First-principles data

* Hf1 Sn1 Te4, 2D form: GGA-PBEsol workfunction 5.3 eV
* As6 B1 Ga5 [No. 156]: LDA (remark: doubtful: the gap is so narrow that the bands may be crossed or inverted) calculated smallest direct gap 0.071 eV